K2NaNi3O6 (C2/m) | r2SCAN+U | energy of formation: -1.3 eV per atom
TlBaO2Br (C2/m) | r2SCAN | volume: 24 Å³ per atom
RuIrGaGe2 (P-4c2) | HSE06 | calculated band gap: 0.3 eV
lithium hydrogen sulfide (LiHS) (Pnma) | r2SCAN | net moment: 0.0 μB per atom
silicon diselenide (SiSe2) (Ibam) | r2SCAN | net moment: 0.0 μB per atom
ZrTaB4 (P6/mmm) | PBE | density: 9.00 g/cm³ | energy above competing phases: -20 meV/atom | cohesive energy: 7.41 eV/atom | states at Fermi level: 0.22 per eV per atom
Ge3As2 (P-3m1) | r2SCAN | energy of formation: 0.0 eV per atom
HeSiO2 (P3121) | PBE0 | calculated band gap: 9.7 eV